r²SCAN+U run on Ca8PbCu7F32 (Cmmm, orthorhombic) (remark: the magnetic order is undecided) finished: magnetic moment = 0.02 μB/atom
r2SCAN meta-GGA run on IrInSn (F-43m, cubic), (110) facet (remark: on (110), nearest to Ir) finished: barrier to splitting gaseous H2 in r2SCAN = 0.05 eV, transition-state energy for splitting H2 in r2SCAN = 0.05 eV
r²SCAN+rVV10 run on Os2HfSn (Fm-3m, cubic) finished: density = 16.99 g/cm³, cohesive energy = 7.18 eV/atom
HSE06 hybrid DFT run on InGa2Te3 (C2/m, monoclinic) finished: computed band gap = 1.52 eV
r2SCAN meta-GGA run on Ca7Pb2Ge7F48 (R3) finished: bulk modulus = 13 GPa
r2SCAN meta-GGA run on NiPt (R-3m) finished: density = 15.74 g/cm³, energy above competing phases = 20 meV/atom, cohesive energy = 5.28 eV/atom, states at Fermi level = 0.61 per eV per atom
r²SCAN+rVV10 run on La8CoNi3 (Pm) finished: volume = 26.2 Å³/atom
HSE06 hybrid DFT run on CaZn2AsN (Cmcm, orthorhombic) finished: computed least direct gap = 0.89 eV
r2SCAN meta-GGA run on CaCd(AsO4)(OH) (Pnnm, orthorhombic) finished: formation energy = -1.85 eV/atom
the study of doping limits (r²SCAN+rVV10, against HSE06's band edges) run on Mo3O2S4 (Cm, monoclinic) finished: p-type doping limit above the valence-band top = -1.48 eV, n-type doping limit below the conduction-band bottom = -0.90 eV
HSE06 hybrid DFT run on Zn4(O2)(SeO4)3 (I-4, tetragonal) finished: magnetic moment = 0.00 μB/atom
r2SCAN meta-GGA run on ordered Mg0.75Cd0.25BeH4 (P-4, tetragonal) finished: formation energy = -0.09 eV/atom